Calculated properties

r2SCAN+rVV10 run on MFM capacitor at V = 0 (film: Pca21 ZrO2 (001), both electrodes: TiN (111) with Ti termination), 8 cation planes thick, rock-salt TiN strained to fit the film, abrupt single-domain model, polarization counted from cubic fluorite, with 1/2 O removed and 1/2 F added for each outermost cation at its top interface, polarized away from the top interface, at the interface that the polarization points away from (remark: not checked against measurements) finished: number of contacts per unit area between film Zr and electrode Ti atoms = 23.8 per nm², min. contact length (film Zr to electrode Ti) = 3.11 Å, average Zr(film)–Ti(electrode) bond length = 3.45 Å